DFT results

When Au1 Ir1 V6 (#200) is calculated with LDA+SOC, the density of states within about 0.2 eV of the Fermi energy is 1.133 states/eV per atom.

When Au1 Cu1 Pd2 Sc2 (#38) is calculated with HSE12s, the density of states within about 0.2 eV of the Fermi energy is 0.483 states/eV per atom.

We ran DFT (PBEsol) on Al1 Ba1 In1 Pd1 (#160) and found that its density of states within about 0.2 eV of the Fermi energy is 0.853 states/eV per atom, its average electron speed at the Fermi level is 3.770 10⁵ m/s, its Hill-averaged shear modulus GH is 22.89 GPa, its Young's modulus E in the Hill approximation is 59.76 GPa, its elastic stiffness constant C11 is 104.7 GPa and its elastic stiffness constant C12 is 38.36 GPa.

When In3SbTe2 (Immm) (at 2 GPa) is calculated with HISS+SOC, the density of states within about 0.2 eV of the Fermi energy is 0.234 states/eV per atom.

When C2 V2 Zr1 (#166) is calculated with AM05, the density of states within about 0.2 eV of the Fermi energy is 0.425 states/eV per atom.

We ran DFT (LDA) on Sc1 Sr2 (#139) (remark: doubtful) and found that its density of states within about 0.2 eV of the Fermi energy is 1.750 states/eV per atom, its free-carrier plasma energy averaged over all directions is 1.860 eV, its bare in-plane plasma frequency ωp,ab is 1.989 eV and its Drude ħω_p (c-axis component) is 1.571 eV.

We ran DFT (LDA) on C1 N2 Nb1 Zr2 (#44) and found that its density of states within about 0.2 eV of the Fermi energy is 0.328 states/eV per atom.

When C1 Ge1 Si6 (#160) is calculated with r²SCAN+SOC, the density of states within about 0.2 eV of the Fermi energy is 0.037 states/eV per atom.

We ran optB86b-vdW on AuAgPb4 (P4/mmm) and found that its density of states within about 0.2 eV of the Fermi energy is 0.605 states/eV per atom.

We ran DFT (LDA) on ordered Sn₀.₆Si₀.₄ (#44) (+1% strain applied along the [010] axis) and found that its density of states within about 0.2 eV of the Fermi energy is 0.073 states/eV per atom.

We ran r²SCAN+rVV10 on Hf1 Se1 Te1 (#164) and found that its density of states within about 0.2 eV of the Fermi energy is 0.204 states/eV per atom.

When VCu3 (Pm-3m) is calculated with DFT (PBEsol), the density of states within about 0.2 eV of the Fermi energy is 0.679 states/eV per atom, the average electron speed at the Fermi level is 3.467 10⁵ m/s, the spin polarisation in the vicinity of the Fermi level is -13.38 %, the Hill-averaged shear modulus GH is 51.09 GPa, the Young's modulus E in the Hill approximation is 138.1 GPa and the elastic stiffness constant C11 is 190.0 GPa.

We ran DFT (LDA) on CaNiAgSi2 (I-4m2) (on the lattice of CaNiCuSi2) and found that its density of states within about 0.2 eV of the Fermi energy is 0.480 states/eV per atom.

We ran HSEsol on L12 Pt3Ag (Pm-3m) (remark: doubtful) and found that its density of states within about 0.2 eV of the Fermi energy is 0.624 states/eV per atom.

When Au1 Ni1 Ti2 (#99) is calculated with r²SCAN-L, the density of states within about 0.2 eV of the Fermi energy is 0.722 states/eV per atom and the average electron speed at the Fermi level is 2.960 10⁵ m/s.

We ran SCAN on Al2 Ga1 Zr1 (#139) (at p = 10 GPa) and found that its density of states within about 0.2 eV of the Fermi energy is 0.284 states/eV per atom and its average electron speed at the Fermi level is 7.151 10⁵ m/s.